bare α-Al₂O₃ (0001) substrate, I atom (bonded to H, and to Al of the surface) of intact adsorbed HI, coverage 0.73 per nm²
functional: r2SCAN+rVV10
remark: at best metastable, as a reacted form is lower
r(I-H): 1.62 Å
adsorbate–surface I–Al bond length: 2.81 Å
z − z(top heavy atom of the adsorbate-free surface): 3.0 Å